harmonic transition-state theory on optB88-vdW//rev-vdW-DF2 predicts that the reaction cyclo[CCCH2CHCCHCHCH]* + O* → cyclo[CCCHCHCCHCHCH]* + OH* on Rh(100) (remark: the same calculation in rev-vdW-DF2 missed its lab check on barriers) has a base-10 logarithm of the per-site forward rate constant in s⁻¹ at 200 °C and unit coverages of 1.5, a base-10 logarithm of the per-site forward rate constant in s⁻¹ at 300 °C and unit coverages of 3.5, a base-10 logarithm of the per-site forward rate constant in s⁻¹ at 400 °C and unit coverages of 4.8 and a lg(k_rev/s⁻¹) at 300 °C, site-normalised, unit coverages of 4.3. r2SCAN+rVV10//rev-vdW-DF2 predicts that SiH2CH3 adsorbed on Si-terminated PtSi(011) (axes b < a < c) carrying 15.8 preadsorbed Si per nm² (1.58 nm² surface supercell) (remark: the same calculation in rev-vdW-DF2 missed its lab check on clean surfaces; the surface itself rearranges; the layer rearranges into a lower form than its reference; the search may have missed a lower arrangement of the layer) has an E_f [CH4(g)/SiH4(g)/H2(g) reference] of -0.67 eV and a change in adsorption energy relative to the clean surface (positive = weaker binding) of 0.25 eV. HSE06 on r2SCAN geometries gives an In atom (bonded to 6 O at 2.10 to 2.28 Å) in a-In–Ga–Zn–O with cation ratio In:Ga:Zn = 3:1:1 (defect-free quenched configuration #5) (remark: such values missed their lab check, which had only other elements; a learned potential made the glass) a C_Q(¹¹⁵In) of 166 MHz. LAK with a full core hole on r2SCAN geometries gives an O atom (neighbours Ga at 1.83 Å (which has 5 O), Ga at 1.92 Å (5 O), In at 2.16 Å (6 O)) in non-crystalline In-Ga oxide of metal composition In:Ga = 1:5 (pristine, quenched model 4, 1 eV broadening, energies calibrated against the measured ZnO peak) (remark: not checked against measurements; a learned potential made the glass) a X-ray absorption cross-section σ at O K-edge peak 1 of 2 of 1.28 Mb and an oxygen K-edge photoabsorption cross section at peak 2 of 2 of 0.73 Mb. ωB97X-D3(BJ) predicts that the transition state of the gas-phase ligand exchange TiBr4 + In(CH3)3 → Ti(CH3)Br3 + In(CH3)2Br (singlet path) has a length of the Ti-Br bond being cleaved of 2.37 angstrom, a breaking-bond Ti-Br MBO of 1.03, a length of the In-C bond being cleaved of 2.19 angstrom, a breaking-bond In-C MBO of 0.89, a Ti···C separation in the nascent bond of 3.02 angstrom and a MBO of the forming Ti–C bond of 0.16. PBE0-D3(BJ)//ωB97X-D3(BJ) predicts that the vapor-phase conversion of Rh(CH3)Cl2 and Al(CH3)3 into Rh(CH3)2Cl and Al(CH3)2Cl by exchange of ligands (remark: not checked against measurements) has an enthalpy change from reactants to products at 298 K of -103.3 kJ/mol. HISS gives the nitrogen vacancy with an added oxygen atom near the interface of Si3N4 deposited on the polar faces of GaN (interface 1 between GaN (Ga face, (0001)) and amorphous Si3N4, 1.5 Å into the Si3N4) (remark: one site in one model; the defect moves or rebonds away from this site; the same calculation in HSE06 missed its lab check) a (+1/-1) charge transition level above the VBM of GaN of 3.12 eV. PBEsol on r2SCAN geometries predicts that Ge_Ti in a-Ti35Al15N50 (averaged over sites) (remark: not checked against measurements; a learned potential made the glass) has an E_sub with μ_Ge and μ_Ti set to the bulk elements of 3.65 eV. ωB97M-V/C-PCM//B3LYP-D4 gives HF-induced Hf–O bond scission in Hf(OH)3-OSi(OH)3 (a cluster representing hafnium silicate) in water (with 3 extra explicit water molecules and 1 M etchant, route where the new group first attaches to the metal) (remark: this method missed its lab check; includes the metal's uptake of water; the metal may hold too few waters; forms with a further bridge, which can be much lower, were left out) a Gibbs free energy of the first transition state (Hf-F bond formation) relative to the separated reactants at 25 °C of -43.3 kJ/mol and a ΔG‡ for Hf-O bond cleavage via TS3 measured from the separated reactants at 25 °C of -59.4 kJ/mol. harmonic transition-state theory on optB88-vdW//rev-vdW-DF2 gives the loss of one H atom from adsorbed NH3 to the Ir(211) surface, leaving NH2* and H*, at a fluorine precoverage of 14.6 atoms per nm² (1.09 nm² surface supercell) (remark: the same calculation in rev-vdW-DF2 missed its lab check on clean surfaces' barriers; the layer rearranges into a lower form than its reference; the layer rearranges into a higher form than its reference, and a lower one may exist; the layer has a lower arrangement that the search missed; the barrier may be too high, as the path starts above the reactants' lowest state; the surface itself rearranges) a lg(k_rev/s⁻¹) at 300 °C, site-normalised, unit coverages of 2.3. HSE06 gives barium at the zinc position in zinc monoselenide (ZnSe) (remark: a charge may not be stable) a most positive thermodynamically stable charge state of 2 e. r2SCAN+rVV10 predicts that a surface Pt atom (bonded to 9 Pt, and to O of the adsorbate; 0.1 Å above the adsorbate-free surface's top heavy atom; one of 3 alike) beside intact adsorbed RuO4 on uncovered (111) face of platinum (adsorbate coverage of 0.94 per nm²) has a length of the shortest platinum–platinum bond of 2.76 angstrom, a maximum Pt–Pt bond length of 2.87 angstrom and a length of the Pt-O bond to the adsorbed species of 2.02 angstrom. r2SCAN gives an O atom (bonded to 1 Ga and 2 Zn at 1.82 to 1.97 Å) in a-In–Ga–Zn–O with cation ratio In:Ga:Zn = 1:3:6 (defect-free quenched configuration #8) (remark: such values missed their lab check; a learned potential made the glass) a ¹⁷O quadrupolar coupling constant C_Q of 5.14 MHz and an electric field gradient asymmetry parameter of 0.36. HSE06-D3//r2SCAN+rVV10 predicts that WCl5 on the clean bixbyite In2O3(111) surface (coverage 0.56 per nm², reacted: split into WCl4 (on In and O) and Cl (on In), 1 W-Cl bond opened) (remark: not checked against measurements; other products may be lower) has a reactive adsorption energy E_ads vs. gas-phase adsorbate (more negative = stronger binding) of -3.79 eV. r2SCAN+rVV10 predicts that chlorine-modified α-quartz SiO2(0001), obtained from the bare siloxane-terminated surface by replacing 2.8 O/nm² with 2 Cl apiece (surface unit cell of 1.44 nm²) (remark: a rebuilt layer, which a real surface needn't reach) has a ⟨q_Bader⟩, added Cl, CN_Si = 1 of -0.78 e and an average Cl–Si bond length of added Cl bonded to 1 Si of 2.018 angstrom. r2SCAN on r2SCAN+rVV10 geometries gives Pb replacing Ba at the 180° (100) DW in tetragonal-phase BaTiO3 (biaxially clamped to SrTiO3 along a and b, defect charge state 0, located at (0, 0, 0) of the paraelectric parent cell, periodic wall area 65 Å² per defect, wall moved without bending) (remark: not checked against measurements) an activation energy for motion of an equal area of pristine domain wall of 0.337 eV.